## Zr5Ge3 [P63/mcm]
DFT-r2SCAN results
density: 7.05 g/cm³
energy above competing phases: -13 meV/atom
cohesive energy: 5.89 eV/atom
states at Fermi level: 0.42 per eV per atom
experiment: density 7.29 g/cm³ (Mn5Si3 type, x-ray density)